Calculated properties

Re3SnSbAs5 in Cmce by r2SCAN+rVV10 => magnetic moment per atom 0.00 μB/atom